First-principles data

compound & symmetry & system & functional & ionization energy [eV] \\
\hline
MoWSe$_4$ & C2/m, #12 & 2D sheet, 1L & rev-vdW-DF2 & 5.38 \\